{"compound": "fcc Rh Σ3(112)[1-10] symmetrical tilt grain boundary with Cu solute", "system": "on the most open Rh site of the GB, 1 solute/0.71 nm²", "method": "r2SCAN meta-GGA", "remark": "this method missed its lab check", "segregation energy relative to a substitutional site in bulk Rh (negative = favorable segregation) [eV]": -0.06}
{"compound": "the reaction CH3CCH* → CH3CC* + H* on Al-terminated Al3Ti(110)", "method": "RPBE//rev-vdW-DF2", "forward barrier Ea,fwd, referenced to the adsorbed reactant [eV]": 0.76, "ETS relative to the gas-phase reactant [eV]": -0.33}
{"compound": "Mo(110) surface reaction step Al(CH3)2(s) + MoBr4(s) → Al(CH3)2Br(s) + MoBr3(s), with (s) denoting an adsorbed surface species", "method": "harmonic transition-state theory on rev-vdW-DF2", "remark": "this method missed its lab check on barriers; only an estimate, as no saddle converged; a reactant or product has no intact minimum", "log10 of the forward rate constant in s⁻¹ at 200 °C, per site at unit coverages": 3.6, "log10 of the forward rate constant in s⁻¹ at 300 °C, per site at unit coverages": 5.0, "log10 of the forward rate constant in s⁻¹ at 400 °C, per site at unit coverages": 6.0}
{"compound": "a shorted capacitor of wurtzite Al0.75Y0.25N (0001) between Si-ended CoSi2(111) electrodes", "system": "8 cation planes thick, ordered alloy with zigzag chains of the rarer cation, fluorite-type CoSi2 strained to fit the film, abrupt single-domain model, at the interface that the polarization points away from", "method": "r2SCAN+rVV10", "remark": "not checked against measurements; an electrode reconstructed", "number of contacts per unit area between film Y and electrode Co atoms [per nm²]": 2.7, "minimum distance between Y in the film and Co in the electrode [Å]": 3.16, "mean contact distance d(Y_film–Co_electrode) [Å]": 3.16}
{"compound": "dissociation of adsorbed Ti(CH3)Cl2 into adsorbed TiCl2 and CH3 on the Si-terminated C54 TiSi2(111) surface", "method": "RPBE//rev-vdW-DF2", "remark": "a pose that displaces a surface atom is lower; the top lies below the separated reactants or products", "forward barrier Ea,fwd, referenced to the adsorbed reactant [eV]": -0.36}
{"compound": "gas-phase dissociative electron attachment e⁻ + TiCl(OMe) → Ti(OMe)⁻ + Cl", "method": "r2SCAN-D4//ωB97X-D3(BJ)", "remark": "not checked against measurements", "thermochemical threshold at 0 K [eV]": 4.74}
{"compound": "CH3C(N)CO on the (111) surface of copper", "method": "RPBE//rev-vdW-DF2", "remark": "the same calculation in rev-vdW-DF2 missed its lab check", "E_f (vs. CH4(g), NH3(g), H2O(g), H2(g)) [eV]": 6.46}
{"compound": "reaction MoCl4* + SiCl3* → MoCl3* + SiCl4* on the Si-terminated tetragonal MoSi2(112) surface", "method": "r2SCAN+rVV10//rev-vdW-DF2", "remark": "the same calculation in rev-vdW-DF2 missed its lab check; the surface itself rearranges; only an estimate, as no saddle converged", "ETS − EIS, with the reactants adsorbed separately as the initial state [eV]": 1.59}
{"compound": "pristine (100) surface of TiN", "system": "MoF6 adsorbed on a full inhibitor layer of butylphosphonic acid (bound by BuPO3H2 → PC4H10O3* + ½ H2; 5.6 per nm²), slab cell with a surface area of 1.78 nm²", "method": "r2SCAN+rVV10", "remark": "not checked against measurements; the adsorbed precursor is ionized, so this holds only at about one per cell", "molecular ΔE_ads (negative for binding) [eV]": -1.21}
{"compound": "InGaZnO4", "space_group": "P2/m", "system": "Ga on Zn's site next to a vacancy of O, with its cations ordered, on the O site with 3 In + 1 Zn neighbours at a mean 2.12 Å, net spin 0 μB at charge +3 and 1 μB at charge +2", "method": "DD-r2SCAN", "remark": "one charge is never the lowest (negative U); the pair isn't bound at some charges", "E(+3/+2) - E_VBM [eV]": 3.02, "E_CBM - E(+3/+2) [eV]": 1.07}
{"compound": "gas-phase dissociation NMe2Pr → (CH3)2NCH2CH2 + CH3", "system": "parent molecule: N,N-dimethylpropylamine", "method": "r2SCAN-D4//ωB97X-D3(BJ)", "remark": "not checked against measurements", "BDE at 0 K [eV]": 3.38}
{"compound": "wurtzite-structure AlN containing 25 at.% zinc and 12.5 at.% vanadium relative to total cations", "system": "σ = 0, single SQS configuration, Al30Zn12V6N48", "method": "HSE06 hybrid DFT", "longitudinal sound velocity v33^D [km/s]": 8.77}
{"compound": "bare, unpassivated (110) RuAl", "system": "surface Al atom (bonded to 6 Ru and 3 Al, and to 2 C and Co of the adsorbate; 0.2 Å below the adsorbate-free surface's top heavy atom) beside intact adsorbed CoCp(CO)2, θ = 1.00 nm⁻²", "method": "r2SCAN on r2SCAN+rVV10 geometries", "ground-state q_Bader(Al) [e]": 2.08, "Q_Bader of Al (final state, incl. core-hole charge) [e]": 0.83}
{"compound": "W substituting for Al at the Σ3 (111)[1-10] symmetric tilt grain boundary in CsCl-type NiAl", "system": "one solute atom per 0.57 nm²", "method": "DFT (PBEsol)", "remark": "not checked against measurements", "Δ(2γ_int) per solute atom in the Rice-Wang model, solute at its most stable site on either fracture surface (negative = embrittling) [eV]": 0.08}
{"compound": "GaAl7N8", "space_group": "Cm", "system": "Hf on Al's site, an ordered alloy, on the 4b site with 4 N neighbours at a mean 1.89 Å", "method": "DD-RSH-CAM", "remark": "spin-orbit coupling matters here, and is left out; less sure for a partly filled d or f shell; a charge may not be stable; a lower state may be missing; this method missed its lab check", "E(0/-2) - E_VBM [eV]": 5.86, "E_CBM - E(0/-2) [eV]": 0.13}
{"compound": "hcp Ru(11-20) with one adsorbed N atom per cell", "system": "80 Å² surface cell", "method": "r2SCAN meta-GGA", "mean Ru–N bond distance across the interface between added atoms and substrate [Å]": 2.09}
{"compound": "α-aluminum oxide", "space_group": "R-3c", "system": "(C_Al + v_Al) complex, charge -3, C3 symmetry, local vibrational mode: the highest of 2, 2-fold degenerate", "method": "r2SCAN meta-GGA", "remark": "its lab check passed, but had no case like this", "¹²C→¹³C isotope shift of the harmonic frequency for the defect's C atom [cm^-1]": -31.5}
{"compound": "gaseous SiH3CH", "method": "ωB97M-V//ωB97X-D3(BJ)", "remark": "not checked against measurements", "AIE (cation rearranges) [eV]": 6.61}
{"compound": "O vacancy with 2 added F atoms near the amorphous HfO2/amorphous InGa3Zn2O8 interface", "system": "1.0 Å from interface 1 on the amorphous HfO2 side", "method": "HISS", "remark": "one site in one model; not checked against measurements", "binding energy of 2 F relative to free atoms (positive = bound), in charge state +1 before and after [eV]": 9.47, "binding energy of 2 F relative to free atoms (positive = bound), in charge state 0 before and after [eV]": 13.60}
{"compound": "borophosphosilicate glass with three B and two P to 14 Si (modelled as Si28B6P4O75)", "system": "one H2 molecule, at one cell's bottleneck, in a ring of 5 Si, 3 B, 2 P and 10 O atoms, centred 1.93 Å from the nearest atom of the undisturbed glass, closest contact H to O 2.23 Å", "method": "r2SCAN+rVV10", "remark": "not checked against measurements; the glass is a bond-switching model", "activation energy of permeability (peak of the lowest-barrier path across the glass, gas-phase reference) [eV]": 0.38, "Ea for diffusion (highest transition state on the easiest route through the glass vs. the most stable site) [eV]": 0.54, "zero-point vibrational energy correction to the permeation barrier height [eV]": 0.15}
{"compound": "a free-standing (0001) film of 4 cation layers cut from hexagonal (P-3m1) La2O3", "system": "indexed on a 3.9 × 3.9 × 6.1 Å cell, bare", "method": "r2SCAN+rVV10", "remark": "this method missed its lab check", "Δd_1,2/d_bulk (cation layers counted from the surface, average of both surfaces) [%]": 0.2, "Δd_2,3/d_bulk (cation layers counted from the surface, average of both surfaces) [%]": 0.1}
{"compound": "an O vacancy near the interface of amorphous SiO2 on amorphous InGaZnO4 (model 2)", "system": "5.4 Å into the amorphous SiO2 from interface 1, total charge 0, reaction: Si-Si + a free H atom → Si• + H-Si, or a bridge of H", "method": "r2SCAN meta-GGA", "remark": "one path at one site in one model; the start was held apart, and is no minimum; a doubtful saddle; no saddle lies above both ends; only H's modes are counted; not checked against measurements", "zero-point energy contribution to the forward reaction barrier for hydrogen (¹H) [eV]": 0.000, "zero-point vibrational energy (ZPVE) correction to the forward barrier height, deuterium case [eV]": 0.000, "zero-point correction to the reverse barrier with hydrogen [eV]": -0.188, "zero-point contribution to the barrier of the back reaction with deuterium [eV]": -0.133, "reaction-energy shift from zero-point motion for ¹H [eV]": 0.188, "ZPE correction to the reaction energy (D) [eV]": 0.133}
{"compound": "Re2Al", "space_group": "I4/mmm", "system": "off-center substitutional O at the Re site", "method": "r2SCAN meta-GGA", "remark": "not checked against measurements", "defect formation energy relative to the lowest-energy O site at the Re-rich limit where a native defect becomes spontaneous [eV]": 1.64, "defect formation energy relative to the lowest-energy O site at the Al-rich limit where a native defect becomes spontaneous [eV]": 0.73, "formation energy relative to the most stable O site, at the midpoint of the chemical potential range [eV]": 1.18}
{"compound": "neutral Mg atom interacting with a neutral La atom in vacuum", "system": "pair potential normalized to the Coulomb repulsion of the bare nuclei, lowest electronic state obtained", "method": "scalar-relativistic r2SCAN", "remark": "not checked against measurements; r2SCAN's free La atom has a configuration that isn't the lowest in CCSD(T)", "screening function Φ(R = 0.9 Å)": 0.0160, "screening function Φ(R = 1 Å)": 0.0122, "screening function Φ(R = 1.1 Å)": 0.00956, "screening function Φ(R = 1.2 Å)": 0.00763, "screening function Φ(R = 1.3 Å)": 0.00601, "screening function Φ(R = 1.4 Å)": 0.00462}
{"compound": "amorphous In-Ga oxide (In:Ga = 1:2)", "system": "O atom (bonded to 2 In and 1 Ga; 1.61 Å from the defect) at interstitial H (charge +1; as a hydroxyl; nearest metals Ga at 2.5 Å, In at 2.6 Å, In at 2.6 Å, In at 2.9 Å and In at 2.9 Å)", "method": "LAK on r2SCAN geometries", "remark": "such values missed their lab check; a learned potential made the glass; includes a lasting rearrangement of the glass", "C_Q(¹⁷O) [MHz]": 4.12}
{"compound": "silanol-terminated alpha-quartz SiO2 (0001) surface (9.7 geminal OH/nm²) after a HF uptake of 1.4 molecules/nm²", "system": "A = 1.44 nm² per surface cell", "method": "r2SCAN+rVV10", "remark": "from a provisional projection", "mean ICOHP for F-Si pairs where the added F binds to 1 Si [eV]": -8.92, "avg. F-Si bond order from ICOBI, added F on 1 Si": 0.65}
{"compound": "Ni interstitial in a-SiO2", "system": "+1 charge state, Fermi level at the middle of the gap, averaged over supercells using the most stable site in each", "method": "HSE06 on r2SCAN geometries", "remark": "not checked against measurements; a learned potential made the glass", "solution energy (atomic Ni reference) [eV]": -2.11}
{"compound": "monoclinic hafnia", "system": "Pd_Hf, lowest-energy structure taken separately for each charge", "method": "DD-r2SCAN", "remark": "the supercell may bias an open shell's anisotropy; not checked against measurements", "P_min (q = -1, EF at VBM), lowest principal value of the elastic dipole tensor Pij (P > 0 for expansion) [eV]": -1.9, "intermediate principal value of the elastic dipole tensor (positive = expansive) for charge state -1, Fermi level at the VBM [eV]": 4.8, "P1 in the -1 charge state for EF = Ev (elastic dipole principal values ordered P1 ≥ P2 ≥ P3, positive for dilatation of the crystal) [eV]": 8.1}
{"compound": "Ru2Si", "space_group": "Pnma", "system": "Si_i", "method": "r2SCAN meta-GGA", "remark": "not checked against measurements; a lower path may exist", "ΔVm (b axis) [Å3]": 0.7, "effective attempt frequency ν* from the Vineyard formula, b direction [THz]": 1.8, "absolute value of the imaginary vibrational frequency of the transition state for the hop along b [THz]": 1.6}
{"compound": "WZ Al0.67Sc0.33N(0001) between (0001)-oriented hafnium plates with no voltage across them", "system": "8 cation monolayers, zigzag-chain minority-cation order, hcp Hf epitaxially strained to the film, single-domain state", "method": "spin-polarized r2SCAN+rVV10 on geometries relaxed without spin", "remark": "the same calculation in r2SCAN+rVV10 missed its lab check; an interface reacted; a band edge is near the Fermi level in r2SCAN+rVV10, so carriers may spill into the film; includes any change in the interface's bonding", "electron barrier change ΔΦn upon polarization switching (away from the electrode minus toward it) [eV]": -0.68}
{"compound": "rutile GeO2", "space_group": "P42/mnm", "system": "N on O's site, neutral, 1 unpaired electron, 1e20 defects/cm³, averaged over directions", "method": "PBEsol (partly with r2SCAN force constants) + T-matrix and Boltzmann transport", "remark": "the same calculation in r2SCAN missed its lab check; leaves out scattering by the defect's spin or reorientation", "phonon thermal conductivity at room temperature with mean free paths limited to 20 nm by boundary scattering [W/m·K]": 13.5, "phonon thermal conductivity at room temperature with mean free paths limited to 100 nm by boundary scattering [W/m·K]": 24.3, "phonon thermal conductivity at room temperature with mean free paths limited to 1000 nm by boundary scattering [W/m·K]": 36.3}
{"compound": "gaseous SnO(OH)2", "system": "name: dihydroxooxotin", "method": "B2GP-PLYP-D3(BJ)//ωB97X-D3(BJ)", "remark": "not checked against measurements", "first vertical ionization energy [eV]": 10.24, "adiabatic ionization potential [eV]": 9.80, "VEA [eV]": 1.00, "adiabatic electron affinity [eV]": 1.97, "anion VDE [eV]": 3.43}